Relaxed structures from a DFT study of these cases:
- a C vacancy with added H near the interface of nitrided SiO2 on the polar faces of 4H-SiC
- a C vacancy near the interface of nitrided SiO2 on the polar faces of 4H-SiC

They can include metastable forms and reference structures, such as a clean host or a free molecule. Learned potentials proposed many of the starting structures, and made any amorphous part.

A periodic cell (C82H4N13O62Si122, charge +4, net moment 1 μB), relaxed in r2SCAN:
283
Lattice="11.0972 0 0 -0.4268 11.089 0 -0.4669 -0.38 26.8402" pbc="T T T"
C 7.979 0.706 0.531
C 3.261 7.25 0.633
C 0.227 7.919 0.639
C 2.017 2.059 0.705
C 6.316 6.508 0.73
C 10.12 2.941 0.781
N 4.999 1.379 0.916
C 1.205 5.044 0.85
N 8.379 8.787 0.88
N 5.4 9.576 0.855
N 2.451 10.261 0.935
N 10.539 10.972 0.891
N 7.084 3.609 0.965
N 4.182 4.276 0.967
N 9.235 5.827 1.001
Si 7.105 10.024 1.222
Si 1.57 0.339 1.333
Si 9.714 1.144 1.279
Si 6.676 1.902 1.327
Si 3.745 2.582 1.339
Si 5.031 7.883 1.268
Si 1.997 8.593 1.321
Si 10.044 9.305 1.271
Si 4.141 10.774 1.34
Si 0.752 3.321 1.405
Si 8.766 4.131 1.409
Si 5.827 4.766 1.423
Si 2.93 5.482 1.414
Si -0.167 6.226 1.446
Si 8.046 7.084 1.391
C 1.575 0.377 3.237
C 9.678 1.133 3.199
C 6.702 1.858 3.232
C 3.707 2.592 3.248
C 4.982 7.771 3.179
C 1.997 8.49 3.207
C 10.125 9.229 3.191
C 7.122 10.026 3.168
C 4.14 10.735 3.238
C 0.739 3.333 3.283
C 8.824 4.089 3.287
C 5.847 4.826 3.294
C 2.875 5.559 3.284
C -0.125 6.282 3.302
C 7.967 7.054 3.268
Si 6.695 8.3 3.841
Si 3.713 9.012 3.843
Si 0.718 9.74 3.835
Si 8.828 10.488 3.81
Si 6.275 0.144 3.855
Si 3.287 0.875 3.86
Si 0.292 1.608 3.852
Si 8.396 2.357 3.862
Si 5.419 3.088 3.884
Si 2.446 3.823 3.898
Si 10.539 4.554 3.906
Si 7.547 5.323 3.906
Si 4.576 6.057 3.888
Si 1.585 6.777 3.882
Si 9.683 7.526 3.877
C 0.722 9.73 5.748
C 8.828 10.476 5.732
C 6.276 0.139 5.774
C 3.295 0.877 5.77
C 0.292 1.609 5.762
C 8.397 2.359 5.767
C 5.425 3.093 5.785
C 2.443 3.833 5.792
C 10.544 4.564 5.797
C 7.55 5.322 5.796
C 4.574 6.063 5.785
C 1.581 6.785 5.788
C 9.678 7.52 5.772
C 6.687 8.28 5.761
C 3.708 9.003 5.762
Si 1.588 0.377 6.306
Si 9.666 1.123 6.326
Si 10.101 9.233 6.339
Si 6.698 1.864 6.403
Si 3.725 2.608 6.399
Si 0.735 3.339 6.394
Si 8.827 4.088 6.394
Si 5.847 4.823 6.411
Si 2.875 5.56 6.403
Si -0.134 6.295 6.396
Si 7.967 7.043 6.404
Si 4.992 7.777 6.403
Si 2.005 8.504 6.37
Si 7.119 9.993 6.388
Si 4.143 10.73 6.365
C 1.578 0.369 8.248
C 9.659 1.125 8.243
C 6.701 1.863 8.306
C 3.724 2.601 8.295
C 0.736 3.332 8.293
C 8.825 4.088 8.277
C 5.844 4.82 8.31
C 2.874 5.563 8.294
C -0.136 6.308 8.285
C 7.977 7.044 8.309
C 4.989 7.778 8.308
C 1.999 8.501 8.32
C 10.101 9.235 8.272
C 7.119 9.994 8.299
C 4.144 10.735 8.312
Si 10.921 -0.115 8.575
Si 2.439 10.225 8.753
Si 7.964 0.625 8.934
Si 4.997 1.384 8.938
Si 2.035 2.093 8.894
Si 10.094 2.856 8.865
Si 7.129 3.597 8.938
Si 1.164 5.095 8.893
Si 9.262 5.804 8.933
Si 6.27 6.542 8.947
Si 3.297 7.269 8.95
Si 0.284 8.01 8.94
Si 8.388 8.764 8.941
Si 5.419 9.485 8.943
Si 4.144 4.332 8.95
H 0.551 -0.13 10.11
C 10.093 2.834 10.716
C 8.005 0.632 10.835
C 4.989 1.371 10.839
C 2.063 2.04 10.773
C 7.139 3.599 10.836
C 1.169 5.101 10.76
C 9.274 5.804 10.84
C 6.274 6.551 10.846
C 8.419 8.784 10.841
C 4.149 4.336 10.865
C 3.283 7.29 10.863
C 0.281 8.029 10.854
C 5.393 9.487 10.851
C -0.039 -0.114 11.05
Si 0.727 3.336 11.18
Si 9.7 1.181 11.476
Si 6.721 1.884 11.469
Si 3.721 2.619 11.504
Si 8.863 4.069 11.46
Si 5.871 4.827 11.503
Si 2.841 5.527 11.521
Si -0.126 6.25 11.519
Si 7.988 7.043 11.462
Si 4.996 7.747 11.527
Si 7.131 10.007 11.486
Si 4.235 10.771 11.535
Si 1.952 8.366 11.565
Si 10.109 9.234 11.553
Si 1.596 0.513 11.741
C 0.74 3.319 12.904
C 6.691 1.886 13.328
C 8 7.058 13.319
C 9.733 1.168 13.36
C 3.697 2.613 13.404
C 8.906 4.049 13.373
C 5.909 4.834 13.407
C 2.829 5.505 13.444
C 4.971 7.723 13.433
C 1.97 8.502 13.39
C 10.114 9.302 13.431
C 7.112 10.009 13.361
C 4.131 10.716 13.383
C -0.123 6.253 13.459
C 1.618 0.421 13.617
Si 2.219 3.74 13.927
Si -0.376 4.388 13.935
Si 6.281 0.172 13.994
Si 0.343 1.861 13.971
Si 8.409 2.363 13.965
Si 5.439 3.138 14.037
Si 7.664 5.331 13.957
Si 9.669 7.572 14.012
Si 6.704 8.26 14.007
Si 3.695 8.975 13.968
Si 8.804 10.549 13.988
Si 3.366 0.909 14.096
Si 4.561 5.958 14.092
Si 1.567 6.71 14.135
Si 0.711 9.726 14.147
C 0.742 3.318 15.233
H 6.707 8.262 15.485
O 8.411 2.187 15.592
O 7.958 5.447 15.559
O 3.474 8.948 15.573
O 8.568 10.739 15.609
N 6.323 0.416 15.719
O 3.676 0.978 15.694
O 4.553 5.676 15.716
N 9.497 7.768 15.705
N 5.405 3.115 15.78
N 1.645 6.788 15.884
N 0.738 9.408 15.861
Si 7.946 0.755 16.25
H 0.725 3.291 16.321
Si 5.099 1.484 16.361
Si 2.143 8.425 16.356
Si 8.99 6.304 16.477
O 10.375 5.433 16.688
Si 5.023 4.507 16.782
Si -0.633 8.765 16.754
Si 0.619 6.236 17.214
O 6.137 5.187 17.738
O 0.043 7.668 17.745
O 7.925 0.874 17.816
O 3.914 3.928 17.843
O 8.243 6.755 17.795
O 2.623 8.39 17.862
O 9.747 9.684 17.858
O 4.954 1.543 17.963
O 1.173 5.632 18.62
Si 6.885 6.356 18.575
O 5.976 7.688 18.706
O 0.304 0.631 18.833
Si 4.008 2.603 18.799
O 2.54 1.97 18.984
Si 7.63 0.391 19.334
Si 10.02 10.47 19.251
Si 2.491 8.838 19.406
O 6.039 10.346 19.358
O 2.091 10.401 19.38
Si 1.741 0.722 19.588
O 9.02 -0.229 19.828
Si 5.555 8.838 19.774
O 7.444 5.814 19.978
Si 0.699 6.354 20.047
O 3.967 8.765 20.038
O 10.161 6.209 20.132
O 1.449 7.811 20.116
O 7.419 1.747 20.177
O 4.638 2.856 20.249
O -0.365 9.784 20.57
Si 8.823 5.527 20.783
O 8.942 3.904 20.908
O 1.432 0.839 21.188
O 6.259 8.435 21.166
Si 7.937 2.718 21.381
O 1.221 5.607 21.392
Si 5.143 2.627 21.764
Si 0.218 10.649 21.838
O 6.564 3.38 21.959
O 5.415 1.069 22.15
O 8.605 6.17 22.245
O 7.576 10.449 22.181
O 8.683 1.843 22.529
Si 6.605 9.214 22.52
O 10.536 0.015 22.788
O 4 3.129 22.78
O 1.268 9.876 22.809
Si 8.987 0.327 23.006
Si 1.323 5.762 22.984
O 5.289 9.798 23.254
O 2.383 6.91 23.423
Si 5.265 0.231 23.522
Si 7.746 6.646 23.501
O 7.337 8.191 23.496
O 1.841 4.375 23.599
O 6.419 5.725 23.677
O -0.063 6.145 23.725
O 3.712 0.215 23.899
Si 3.201 3.658 24.058
Si 2.026 10.35 24.16
O 8.644 0.021 24.586
O 6.131 0.865 24.769
O 4.21 4.684 24.817
Si 5.311 5.856 24.821
O 8.658 6.567 24.83
O 4.591 7.316 24.766
Si 3.001 7.539 24.753
O 2.543 9.046 24.964
O 1.494 0.119 25.139
O 2.664 2.531 25.096
Si 10.139 6.044 25.051
O -0.055 2.166 25.197
O 8.251 2.388 25.348
Si 7.594 0.877 25.476
O 9.99 4.481 25.465
Si 1.421 1.65 25.654
Si 9.727 2.914 25.788
O 2.518 6.684 26.117
O -0.248 7.166 26.104
O 6.149 5.868 26.216
H 0.785 4.659 26.6

A periodic cell (C82H4N13O62Si122, charge -1), relaxed in r2SCAN:
283
Lattice="11.0972 0 0 -0.4268 11.089 0 -0.4669 -0.38 26.8402" pbc="T T T"
C 8 0.711 0.541
C 2.04 2.068 0.714
C 3.301 7.299 0.697
C 0.223 7.959 0.691
C 10.143 2.949 0.797
C 6.354 6.528 0.758
N 5.021 1.39 0.917
C 1.23 5.069 0.863
N 8.394 8.794 0.883
N 5.423 9.575 0.861
N 2.465 10.259 0.937
N 10.559 10.979 0.895
N 7.111 3.623 0.964
N 4.209 4.297 0.968
N 9.267 5.835 1.004
Si 9.745 1.143 1.312
Si 6.697 1.917 1.349
Si 5.043 7.864 1.286
Si 2.009 8.562 1.337
Si 10.063 9.298 1.304
Si 7.122 10.014 1.255
Si 1.592 0.332 1.365
Si 3.774 2.601 1.363
Si 0.778 3.343 1.429
Si 8.792 4.148 1.435
Si 5.858 4.789 1.439
Si 2.959 5.526 1.43
Si 8.066 7.087 1.408
Si 4.156 10.768 1.361
Si -0.142 6.261 1.473
C 1.595 0.388 3.248
C 9.702 1.142 3.212
C 6.731 1.871 3.233
C 5.01 7.783 3.196
C 2.009 8.508 3.228
C 10.145 9.249 3.213
C 7.151 10.037 3.177
C 4.162 10.745 3.242
C 3.73 2.605 3.252
C 0.762 3.344 3.291
C 8.848 4.1 3.297
C 5.873 4.84 3.3
C 2.898 5.576 3.293
C -0.103 6.299 3.319
C 7.998 7.068 3.279
Si 6.304 0.153 3.865
Si 3.305 0.882 3.888
Si 0.319 1.614 3.891
Si 8.429 2.363 3.891
Si 5.445 3.1 3.899
Si 2.47 3.841 3.915
Si 10.564 4.572 3.927
Si 7.574 5.339 3.927
Si 4.598 6.073 3.91
Si 1.608 6.799 3.916
Si 9.707 7.55 3.914
Si 6.716 8.308 3.864
Si 3.727 9.016 3.865
Si 0.742 9.75 3.884
Si 8.857 10.496 3.852
C 6.316 0.153 5.747
C 3.315 0.888 5.77
C 0.325 1.615 5.777
C 8.441 2.36 5.78
C 5.453 3.104 5.783
C 2.463 3.847 5.793
C 10.566 4.581 5.8
C 7.574 5.335 5.804
C 4.594 6.073 5.793
C 1.605 6.805 5.8
C 9.706 7.549 5.798
C 6.71 8.292 5.77
C 3.73 9.015 5.763
C 0.749 9.749 5.779
C 8.86 10.487 5.756
Si 1.617 0.38 6.413
Si 9.719 1.115 6.404
Si 6.734 1.869 6.407
Si 3.744 2.612 6.408
Si 0.752 3.345 6.411
Si 8.853 4.093 6.41
Si 5.867 4.835 6.425
Si 2.888 5.574 6.423
Si -0.11 6.315 6.419
Si 7.995 7.062 6.425
Si 5.005 7.796 6.421
Si 2.03 8.532 6.441
Si 10.142 9.27 6.426
Si 7.149 10.01 6.405
Si 4.182 10.748 6.375
C 4.224 10.763 8.217
C 1.636 0.38 8.287
C 9.728 1.101 8.285
C 6.741 1.879 8.29
C 3.748 2.62 8.278
C 0.748 3.348 8.285
C 8.844 4.097 8.28
C 5.859 4.835 8.311
C 2.883 5.571 8.302
C -0.12 6.319 8.293
C 7.992 7.058 8.316
C 4.995 7.789 8.309
C 2.03 8.53 8.333
C 10.146 9.27 8.322
C 7.15 10.002 8.297
Si 8.012 0.634 8.933
Si 5.026 1.386 8.91
Si 2.05 2.094 8.899
Si 10.11 2.841 8.872
Si 7.144 3.604 8.934
Si 1.168 5.099 8.902
Si 9.275 5.813 8.938
Si 6.275 6.566 8.949
Si 8.429 8.788 8.949
Si 5.426 9.519 8.94
Si -0.046 -0.101 8.963
Si 4.152 4.338 8.951
Si 3.284 7.293 8.969
Si 0.316 8.03 8.967
Si 2.574 10.275 8.979
C 2.036 2.139 10.748
C 10.081 2.832 10.723
C 8.006 0.633 10.828
C 4.991 1.413 10.794
C 7.125 3.601 10.828
C 1.144 5.109 10.769
C 9.237 5.785 10.841
C 6.255 6.572 10.845
C 8.396 8.801 10.843
C 5.308 9.53 10.829
C 0.018 -0.109 10.872
C 4.144 4.348 10.861
C 3.251 7.253 10.882
C 0.211 7.958 10.877
Si 0.717 3.343 11.175
Si 3.809 10.853 11.338
Si 9.756 1.126 11.446
Si 6.687 1.867 11.428
Si 8.843 4.05 11.442
Si 7.973 7.061 11.443
H 1.994 9.756 11.377
Si 7.049 10.015 11.443
Si 3.702 2.618 11.456
Si 5.856 4.838 11.478
Si 2.83 5.525 11.506
Si -0.168 6.241 11.505
Si 4.948 7.793 11.491
Si 10.124 9.289 11.495
Si 1.772 0.474 11.63
Si 1.877 8.308 11.604
C 0.704 3.314 12.904
C 9.702 1.16 13.342
C 6.649 1.871 13.3
C 7.974 7.055 13.313
C 7.072 10.005 13.333
C 4.057 10.69 13.33
C 3.664 2.6 13.38
C 8.87 4.036 13.365
C 5.882 4.829 13.396
C 4.937 7.723 13.419
C 10.089 9.302 13.41
C 2.801 5.486 13.451
C -0.164 6.229 13.469
C 1.915 8.41 13.47
C 1.541 0.428 13.619
Si 6.189 0.137 13.909
Si 8.371 2.339 13.917
Si 2.188 3.72 13.909
Si -0.408 4.368 13.922
Si 7.637 5.323 13.93
Si 3.644 8.974 13.941
Si 8.77 10.543 13.941
Si 3.302 0.872 14.036
Si 0.323 1.832 13.952
Si 5.397 3.12 13.983
Si 9.651 7.572 13.974
Si 6.666 8.265 13.969
Si 4.531 5.962 14.057
Si 1.53 6.684 14.142
Si 0.685 9.734 14.12
C 0.697 3.319 15.227
H 6.69 8.262 15.452
O 8.357 2.171 15.562
O 7.924 5.442 15.552
O 3.466 8.919 15.579
O 8.52 10.714 15.583
N 6.265 0.395 15.672
O 3.621 0.983 15.664
O 4.547 5.687 15.707
N 9.49 7.754 15.695
N 5.37 3.104 15.754
N 1.602 6.748 15.919
N 0.716 9.398 15.873
Si 7.884 0.731 16.175
Si 5.049 1.464 16.294
H 0.682 3.305 16.317
Si 2.116 8.401 16.314
Si 8.956 6.305 16.45
Si 4.998 4.492 16.729
Si 10.454 8.748 16.733
O 10.313 5.422 16.762
Si 0.574 6.228 17.221
O 6.099 5.158 17.737
O 7.881 0.844 17.76
O 3.896 3.927 17.828
O 8.189 6.771 17.768
O -0.005 7.658 17.774
O 2.579 8.381 17.848
O 4.918 1.522 17.92
O 9.723 9.668 17.854
Si 6.846 6.341 18.538
O 1.137 5.631 18.647
Si 3.986 2.585 18.743
O 5.922 7.664 18.711
O 0.266 0.64 18.819
O 2.506 1.973 18.948
Si 9.986 10.47 19.223
Si 7.596 0.384 19.268
O 6.012 10.331 19.345
Si 2.45 8.838 19.372
O 2.054 10.405 19.372
Si 1.71 0.73 19.553
O 8.987 -0.212 19.799
Si 5.513 8.83 19.759
O 7.41 5.814 19.955
Si 0.661 6.371 20.047
O 3.925 8.777 20.024
O 7.377 1.739 20.124
O 10.12 6.22 20.139
O 1.413 7.83 20.125
O 4.594 2.807 20.22
O -0.403 9.814 20.569
Si 8.783 5.518 20.759
O 8.907 3.888 20.857
O 1.409 0.867 21.157
O 6.208 8.437 21.16
Si 7.893 2.707 21.327
O 1.172 5.64 21.407
Si 5.108 2.62 21.735
Si 0.199 10.684 21.825
O 6.527 3.391 21.894
O 5.429 1.08 22.154
O 8.564 6.121 22.234
O 7.604 10.405 22.156
O 8.62 1.829 22.484
Si 6.601 9.199 22.512
O 10.521 0.068 22.773
O 3.97 3.129 22.75
O 1.255 9.918 22.791
Si 8.96 0.328 22.994
Si 1.282 5.783 23.007
O 5.316 9.82 23.262
O 2.342 6.922 23.442
Si 5.28 0.249 23.537
Si 7.724 6.602 23.504
O 7.328 8.155 23.462
O 1.82 4.377 23.569
O 6.393 5.695 23.67
O -0.107 6.141 23.739
O 3.718 0.231 23.866
Si 3.179 3.666 24.043
Si 2.032 10.365 24.151
O 8.613 0.011 24.56
O 4.589 7.322 24.675
O 6.141 0.885 24.775
O 4.195 4.685 24.782
Si 5.293 5.865 24.831
O 8.631 6.533 24.82
Si 2.992 7.528 24.784
O 2.572 9.063 24.916
O 1.504 0.135 25.121
O 2.656 2.53 25.067
Si 10.124 6.058 25.105
O -0.045 2.165 25.205
O 8.283 2.37 25.34
Si 7.605 0.872 25.513
O 9.989 4.472 25.457
Si 1.429 1.655 25.685
Si 9.744 2.915 25.823
O 2.538 6.712 26.117
O -0.283 7.155 26.119
O 6.13 5.878 26.204
H 0.806 4.696 26.613

A periodic cell (C82H4N13O62Si122, charge -2, net moment 1 μB), relaxed in r2SCAN:
283
Lattice="11.0972 0 0 -0.4268 11.089 0 -0.4669 -0.38 26.8402" pbc="T T T"
C 7.974 0.715 0.537
C 2.016 2.075 0.709
C 3.278 7.303 0.697
C 0.199 7.964 0.687
C 10.118 2.954 0.792
C 6.329 6.532 0.76
N 4.994 1.393 0.915
C 1.206 5.077 0.856
N 8.364 8.799 0.88
N 5.395 9.578 0.86
N 2.44 10.264 0.932
N 10.533 10.985 0.887
N 7.084 3.625 0.963
N 4.183 4.301 0.965
N 9.241 5.841 0.998
Si 9.717 1.148 1.309
Si 5.017 7.868 1.294
Si 1.986 8.566 1.337
Si 10.035 9.303 1.3
Si 7.093 10.018 1.261
Si 1.566 0.338 1.364
Si 6.669 1.919 1.353
Si 3.749 2.605 1.366
Si 0.754 3.352 1.424
Si 8.765 4.153 1.434
Si 5.831 4.792 1.442
Si 2.934 5.53 1.433
Si 8.039 7.091 1.411
Si 4.129 10.772 1.366
Si -0.168 6.267 1.47
C 1.566 0.395 3.24
C 9.668 1.148 3.199
C 6.699 1.872 3.234
C 4.983 7.789 3.201
C 1.984 8.512 3.224
C 10.115 9.253 3.202
C 7.119 10.042 3.18
C 4.133 10.748 3.243
C 3.703 2.608 3.252
C 0.737 3.355 3.28
C 8.821 4.104 3.293
C 5.846 4.845 3.3
C 2.874 5.58 3.292
C -0.129 6.304 3.312
C 7.97 7.072 3.277
Si 8.828 10.502 3.849
Si 6.268 0.155 3.884
Si 3.279 0.885 3.893
Si 0.284 1.626 3.874
Si 8.396 2.368 3.891
Si 5.417 3.104 3.904
Si 2.444 3.846 3.918
Si 10.537 4.579 3.926
Si 7.547 5.343 3.93
Si 4.573 6.079 3.917
Si 1.582 6.802 3.917
Si 9.681 7.554 3.912
Si 6.689 8.312 3.871
Si 3.699 9.023 3.876
Si 0.711 9.753 3.875
C 0.278 1.635 5.741
C 8.828 10.494 5.746
C 6.269 0.152 5.772
C 3.282 0.891 5.77
C 8.4 2.367 5.774
C 5.425 3.108 5.783
C 2.439 3.852 5.793
C 10.538 4.589 5.795
C 7.548 5.339 5.803
C 4.571 6.08 5.797
C 1.579 6.808 5.795
C 9.679 7.551 5.789
C 6.685 8.297 5.771
C 3.701 9.021 5.772
C 0.715 9.752 5.756
Si 1.561 0.397 6.373
Si 9.681 1.127 6.39
Si 6.697 1.871 6.422
Si 3.719 2.612 6.415
Si 0.724 3.351 6.407
Si 8.825 4.097 6.413
Si 5.842 4.837 6.432
Si 2.865 5.583 6.432
Si -0.134 6.321 6.423
Si 7.971 7.065 6.429
Si 4.981 7.804 6.436
Si 1.996 8.539 6.442
Si 10.113 9.273 6.415
Si 7.12 10.015 6.415
Si 4.128 10.747 6.43
C 1.538 0.416 8.196
C 9.677 1.12 8.259
C 6.7 1.873 8.304
C 3.729 2.617 8.28
C 0.726 3.359 8.275
C 8.822 4.099 8.278
C 5.841 4.833 8.313
C 2.871 5.587 8.304
C -0.139 6.324 8.292
C 7.974 7.056 8.315
C 4.982 7.799 8.321
C 1.989 8.537 8.316
C 10.116 9.27 8.295
C 7.124 10.006 8.3
C 4.128 10.749 8.299
Si -0.118 -0.09 8.924
Si 7.985 0.639 8.939
Si 4.986 1.365 8.946
Si 2.022 2.086 8.874
Si 10.094 2.845 8.868
Si 7.125 3.598 8.942
Si 1.157 5.107 8.902
Si 9.265 5.814 8.941
Si 8.415 8.785 8.95
Si 4.132 4.336 8.959
Si 6.261 6.562 8.956
Si 3.265 7.324 8.987
Si 0.298 8.041 8.974
Si 5.409 9.523 8.971
Si 2.36 10.311 9.015
H 3.213 9.899 10.578
C 2.053 2.026 10.718
C 10.098 2.831 10.714
C -0.103 -0.114 10.816
C 8.011 0.634 10.834
C 5.008 1.356 10.836
C 7.142 3.591 10.833
C 1.167 5.093 10.76
C 9.271 5.791 10.838
C 6.272 6.541 10.848
C 8.44 8.767 10.842
C 4.139 4.322 10.865
C 3.262 7.32 10.889
C 0.273 7.999 10.874
C 5.497 9.483 10.871
Si 0.76 3.289 11.152
Si 1.777 0.093 11.319
Si 9.753 1.127 11.433
Si 6.709 1.857 11.443
Si 8.875 4.054 11.435
Si 7.995 7.043 11.441
Si 3.686 2.56 11.457
Si 5.86 4.813 11.476
Si 2.841 5.567 11.495
Si -0.111 6.272 11.493
Si 4.986 7.771 11.499
Si 10.143 9.278 11.475
Si 7.164 9.994 11.466
Si 4.167 10.698 11.504
Si 1.942 8.641 11.564
C 0.752 3.3 12.878
C 9.745 1.159 13.335
C 6.698 1.869 13.32
C 8.008 7.045 13.312
C 3.694 2.584 13.381
C 8.911 4.038 13.356
C 5.909 4.817 13.395
C 2.833 5.491 13.438
C 4.979 7.715 13.431
C 10.133 9.298 13.407
C 7.14 10.001 13.362
C 4.159 10.688 13.414
C -0.123 6.233 13.453
C 1.963 8.45 13.468
C 1.594 0.392 13.63
Si 0.397 1.798 13.903
Si 8.429 2.344 13.918
Si 2.224 3.718 13.892
Si -0.356 4.36 13.896
Si 7.668 5.314 13.921
Si 6.275 0.141 13.962
Si 3.325 0.858 14.038
Si 5.426 3.109 13.98
Si 4.559 5.957 14.049
Si 9.692 7.569 13.961
Si 6.71 8.256 13.977
Si 3.685 8.963 13.969
Si 8.837 10.545 13.953
Si 1.57 6.708 14.103
Si 0.734 9.747 14.125
C 0.74 3.311 15.197
O 7.942 5.429 15.549
H 6.731 8.246 15.461
O 8.421 2.194 15.569
O 3.513 8.892 15.608
O 8.598 10.736 15.602
N 6.347 0.406 15.718
O 3.682 0.966 15.671
O 4.568 5.68 15.703
N 9.52 7.74 15.69
N 5.403 3.1 15.757
N 1.625 6.735 15.905
N 0.743 9.383 15.891
Si 7.967 0.756 16.193
Si 5.1 1.46 16.3
H 0.725 3.303 16.288
Si 2.14 8.381 16.307
Si 8.983 6.29 16.435
Si 5.015 4.485 16.719
Si -0.614 8.727 16.733
O 10.335 5.401 16.755
Si 0.6 6.209 17.201
O 6.107 5.152 17.742
O 7.97 0.876 17.783
O 3.907 3.921 17.821
O 8.216 6.749 17.762
O 0.011 7.629 17.779
O 2.596 8.346 17.849
O 4.957 1.526 17.931
O 9.74 9.634 17.867
Si 6.865 6.338 18.52
O 1.15 5.614 18.643
Si 4.003 2.581 18.734
O 5.95 7.671 18.691
O 0.276 0.623 18.825
O 2.528 1.953 18.946
Si 10 10.447 19.225
Si 7.632 0.386 19.268
O 6.038 10.339 19.318
Si 2.47 8.821 19.362
O 2.065 10.387 19.367
Si 1.726 0.712 19.547
Si 5.537 8.838 19.732
O 9.005 -0.237 19.819
O 7.415 5.819 19.95
Si 0.671 6.366 20.03
O 3.951 8.78 20.011
O 7.397 1.729 20.142
O 10.127 6.221 20.139
O 1.438 7.817 20.129
O 4.598 2.819 20.218
O -0.387 9.794 20.575
Si 8.787 5.525 20.754
O 8.909 3.894 20.867
O 6.235 8.451 21.136
O 1.424 0.851 21.154
Si 7.9 2.709 21.337
O 1.168 5.635 21.402
Si 5.105 2.622 21.731
Si 0.205 10.675 21.822
O 6.529 3.384 21.902
O 5.414 1.077 22.143
O 8.557 6.132 22.228
O 7.591 10.426 22.172
O 8.633 1.841 22.499
Si 6.596 9.207 22.498
O 3.968 3.128 22.75
O 10.522 0.065 22.765
O 1.251 9.911 22.8
Si 8.966 0.336 23.003
Si 1.272 5.786 22.999
O 5.294 9.813 23.234
O 2.322 6.932 23.44
Si 5.27 0.243 23.523
Si 7.714 6.609 23.497
O 7.315 8.162 23.455
O 1.816 4.383 23.564
O 6.385 5.7 23.668
O -0.119 6.135 23.733
O 3.71 0.232 23.867
Si 3.172 3.667 24.039
Si 2.025 10.367 24.157
O 8.623 0.019 24.571
O 4.574 7.322 24.658
O 6.14 0.87 24.757
O 4.19 4.684 24.777
Si 5.282 5.87 24.828
O 8.62 6.544 24.813
Si 2.978 7.531 24.783
O 2.565 9.067 24.924
O 1.491 0.142 25.116
O 2.639 2.533 25.059
Si 10.111 6.06 25.101
O -0.064 2.17 25.2
O 8.261 2.373 25.336
O 9.966 4.475 25.448
Si 7.594 0.87 25.514
Si 1.411 1.662 25.684
Si 9.722 2.919 25.821
O 2.53 6.711 26.114
O -0.297 7.159 26.111
O 6.111 5.891 26.203
H 0.789 4.708 26.606
